DFT results

| Compound | Symmetry | System | Functional | Remark | Result |
|---|---|---|---|---|---|
| Fe2Sb3 | R-3c | (10-11) surface, 5.2 Å film | DFT (PBEsol) | - | magnetic moment 0.5 μB/atom |
| CaMg2Rh | Cmcm, orthorhombic | Rh_Mg^{0} defect, 32-atom supercell, referenced to the pure elements | DFT (PBEsol) | doubtful | formation energy 0.8 eV |
| 2H-NbSe2 | P63/mmc | Sb substituting for Se, 1 in 36 | PET-OMAD-S (machine-learned potential) | doubtful: it includes the strain energy of another functional's geometry | substitution energy 2.0 eV |
| B2NP | P-4m2, tetragonal | - | DFT-LDA | doubtful | electron effective mass 0.33 m_e |
| BRh6Sc2 | Fm-3m, cubic | Rh_Sc^{0} defect, cell size N_atoms = 36 | AM05 | - | density of states within about 0.4 eV of the Fermi level 0.809 states/eV per atom |
| Al3La2Pt4Sn | P-4m2, tetragonal | - | LAK | - | density of states within about 0.4 eV of the Fermi level 0.528 states/eV per atom |
| Cd2SeTe | Cm, monoclinic | Bi_Se defect (site 4 of 4), 1 of 8 replaced | r2SCAN+rVV10 | - | net spin moment of the cell 1 μB; largest spin moment on one atom 0.300 μB |
| Au2PtSc4Zn | R-3m, rhombohedral | Ni_Pt defect, 1 of 4 replaced | DFT (PBEsol) | - | substitution energy 1.6 eV |
| Nb6SSe | Pm-3, cubic | - | DFT (r2SCAN) | - | density 8.370 g/cm³; mean distance to the nearest neighbour 2.615 Å; mean distance from S to its 12 nearest neighbours 2.848 Å; mean distance from Se to its 12 nearest neighbours 2.854 Å |
| ZrTi3Ta2Ge4 | Amm2 | - | MS2 | doubtful: it includes the strain energy of another functional's geometry | energy of mixing from Ti2TaGe2 and Zr2TaGe2 in the P4/mbm structure 17.75 meV/atom |
| Ge2Sc | Cmcm, orthorhombic | (001)-oriented surface, t_film = 3.8 Å | hybrid DFT (HSE06) | - | work function 3.7 eV |
| AgPbSeF | P4/nmm | neutral Se vacancy, 32-atom cell, from the pure elements | vdW-DF-cx | doubtful: it includes the strain energy of another functional's geometry | formation energy 2.2 eV |